Computed values

In2ZrSe3 in P21/m by r2SCAN+rVV10 → lowest optical vibration at Γ 32 cm⁻¹, highest vibration at Γ, without the longitudinal shift 234 cm⁻¹